DFT results

* monoclinic HfO2 (space group P21/c), F on O's site next to Lu on Hf's site, charge +1, spin 1/2, on the O site with 3 Hf at a mean 2.08 Å, about C1 symmetry, nucleus: Hf with 7 O at 2.04 to 2.26 Å, 3.51 Å from the atom with the most spin: HSE06 hybrid DFT spin density integrated over the atom's Voronoi cell -0.003 electrons, N$_d$↑ − N$_d$↓ in the atom's PAW sphere -0.003 electrons
* monoclinic ZrO2 (space group P21/c), Al on Zr's site next to Cl on O's site, charge -1, spin 1/2, on the O site with 3 Zr at a mean 2.09 Å, about C1 symmetry, nucleus: Zr with 7 O at 2.05 to 2.30 Å, 3.29 Å from the atom with the most spin: HSE06 hybrid DFT spin density integrated over the atom's Voronoi cell 0.042 electrons, spin-up minus spin-down s occupation in the atom's PAW sphere 0.003 electrons, N$_d$↑ − N$_d$↓ in the atom's PAW sphere 0.028 electrons
* 4H-silicon carbide, defect pair of vanadium substituting for Si and Cl substituting for C, 4H polytype, charge +1, spin 3/2, on the quasi-cubic site of C and the quasi-cubic site of Si, about Cs symmetry, nucleus: Si with 3 C at 1.83 to 1.84 Å, 1 Cl at 2.55 Å and 2 Si at 2.61 to 2.63 Å, 4.05 Å from the atom with the most spin: HSE06 hybrid DFT spin density integrated over the atom's Voronoi cell 0.356 electrons, spin-up minus spin-down s occupation in the atom's PAW sphere 0.016 electrons, spin-up minus spin-down p occupation in the atom's PAW sphere 0.154 electrons, N$_d$↑ − N$_d$↓ in the atom's PAW sphere 0.011 electrons
* bixbyite yttria, Ni substituting for Y, charge 0, spin 1/2, on the Y site with 6 O at a mean 2.28 Å, about Ci symmetry, nucleus: Y with 6 O at 2.20 to 2.35 Å, 4.0 Å from the atom with the most spin, mean of 2 alike: DD-PBE0 on HSE06 geometries spin density integrated over the atom's Voronoi cell 0.002 electrons